Simulation summary

According to hybrid DFT (HSE06), NbV2W3Mo6 (010) (Cmmm) (9.4 Å film) has a calculated band gap of 0.00 eV.
According to DFT (PBEsol), PtFeO2 (11-20) (R-3m) (6.9 Å film) (remark: doubtful) has a work function of 4.48 eV.
According to DFT (r2SCAN), Va(Ir)^0 in Fr3IrF6 (Fm-3m) (40-atom cell) has a mean outward NN displacement Δr around the defect of 0.201 Å and a largest displacement of a host atom of 0.637 Å.
According to hybrid DFT (HSE06), NiB (I41/amd) (remark: doubtful: it includes the strain energy of another functional's geometry) has an E_f of -0.20 eV/atom. Experiment gives NiB (orthorhombic, Cmcm) a formation enthalpy of -46.4 kJ/mol, or -0.24 eV/atom (298 K).
According to DFT (PBEsol), Ba7SrGe4As8 (P1) has a median ħω of optical transitions of 2.688 eV and a formation energy referenced to the P21/c phases of Ba2GeAs2 and Sr2GeAs2 of 2.254 meV/atom.
According to optB88-vdW, HfZrPd2Ge2 (Pmn2_1) (remark: doubtful: it includes the strain energy of another functional's geometry) has a formation energy referenced to the Pnma phases of ZrPdGe and HfPdGe of 0.102 meV/atom.
According to hybrid DFT (HSE06), MnAl (110) (Pm-3m) (10.3 Å film) has a calculated band gap of 0.00 eV.
According to DFT (r2SCAN), CoAu2Zn5 (100) (I4/mmm) (7.9 Å film) has a calculated band gap of 0.00 eV.
According to r2SCAN+D4, S(Br) in RbAgH2Br4 (I222) (1 in 16) has a net spin magnetic moment per cell of 1 μB.
According to DFT (PBEsol), the (001) surface of BeTl2GeTe4 (I-42m) (9.8 Å film) has a CBM depth below vacuum of 4.63 eV.
At the DFT (r2SCAN) level, In2Ga2STe3 (R3m) shows an average DOS within approximately ±0.2 eV of the Fermi level of 0.322 states/eV per atom, a Hill shear modulus of 17.52 GPa, an aggregate Young's modulus Y (VRH) of 45.87 GPa, an elastic constant C11 of 72.53 GPa, an elastic constant C12 of 33.08 GPa and an elastic constant C13 of 25.08 GPa.
According to DFT (PBEsol), Sn(Ga) (site 3 of 4) in In2Ga2P3As (P1) (1 in 8) has a calculated ε(lowest unoccupied) − ε(highest occupied) of 0.000 eV.
According to r2SCAN+rVV10, Sn3Ge4C (11-20) (P3m1) (6.1 Å film) (remark: doubtful) has an average DOS within approximately ±0.2 eV of the Fermi level of 0.227 states/eV per atom.
According to rVV10, Gd(In) in InSiTe3 (P-31m) (1 in 6) has a net spin magnetic moment per cell of 7 μB and a largest atomic spin magnetic moment of 6.953 μB.
At the HLE16 level, Y4N2Te3 (C2/m) shows an electron band mass of 1.11 m_0.
At the hybrid DFT (HSE06) level, a 2D sheet of GeO (Pmn2_1) (2 layers) shows a CBM depth below vacuum of 2.96 eV.